Q: What does WC give for CaZn<sub>2</sub>Al [R-3m]?
A: The volume is 20.4 Å3/atom.

Q: What does PBEsol give for B<sub>5</sub>NAs<sub>4</sub> [Imm2]?
A: The lowest optical phonon frequency at Γ (imaginary shown as negative) is -278.4 1/cm.